When VTaO<sub>4</sub> in Cmmm, orthorhombic (keeping the CrTaO<sub>4</sub> lattice) is calculated with PBE, the bulk modulus B is 225 GPa.
When YNiSb in F-43m, cubic is calculated with LDA, the bulk modulus B is 110 GPa.